* SmCa2NaS4 [Cmmm], neutral missing S atom (v_S): r2SCAN (remark: 4f moments left out) change in total cell magnetization due to one vacancy 0.00 Bohr magnetons
* SnHPO3 [Cmce]: an optimally tuned hybrid with spin-orbit coupling calculated energy gap 5.80 eV
* Ir4Sr5As4Br2F4 [I4/mmm]: r2SCAN+rVV10 bulk elastic modulus 70 GPa
* MgBa2H2S2 [I4/mmm]: HSE06 average volume per atom 21.6 Å^3/atom
* OsRe2Nb5 [I4/mmm]: r2SCAN average volume per atom 16.5 Å^3/atom
* Ga16Ca7TeSe16S16 [P2]: r2SCANh theoretical density 4.05 g/cm3, energy above the convex hull of competing phases 38 meV atom⁻¹
* Ce3Si6N11 [P4bm], neutral missing N atom (v_N): r2SCAN change in total cell magnetization due to one vacancy 1 Bohr magnetons
* BaThS3 [Pnma]: r2SCAN enthalpy of formation -2.36 eV per atom
* ordered Cs2NaLiCuGaSe2.5S1.5(11-1) surface [C2]: r2SCAN E_surf 0.29 J/m²
* PtFe3(211) surface [Pm-3n]: r2SCAN+rVV10 work function Φ 4.40 eV
* Nb4O11 [P1]: r2SCAN energy above the convex hull of competing phases 116 meV atom⁻¹
* Mn2FeOs2Ir [C2/m]: r2SCAN theoretical density 15.47 g/cm3, energy above the convex hull of competing phases 83 meV atom⁻¹, atomisation energy per atom 5.87 eV per atom, D(E_F) 0.53 per eV per atom